- Ca6AuMg [C2/m, no. 12]: r2SCAN calculated Eg 0.00 eV
- gallium nitride (GaN) [R-3m, no. 166], (11-20) slab, 7.9 Å thick film: LDA calculated Eg 0.00 eV [experimental value: bulk GaN (hexagonal, P63mc): band gap 3.44 eV (298 K)]
- Ba6SnSiO10 [I-42m, no. 121]: PBE0 calculated Eg 4.13 eV
- CdTaVO6 (010) surface [Cm, no. 8], 7.4 Å thick film: PBEsol calculated Eg 2.39 eV